Computed values

EAM (force field) gives ZrCo₂Ni₄ (space group No. 139) a C44 of 36.55 GPa, a Poisson's ratio (Hill) of 0.359, a speed of sound (longitudinal, polycrystalline) of 5.172 km s⁻¹, a S-wave velocity of the polycrystalline material of 2.426 km s⁻¹ and an elastic-constant Debye temperature T_D of 353.7 K. hybrid DFT (HSE06) predicts that Ag₂CdSnS₃Se (space group No. 8) has a theoretical max. energy gap near E_F of 1.182 eV and a theoretical energy gap between occupied and unoccupied states of 1.182 eV.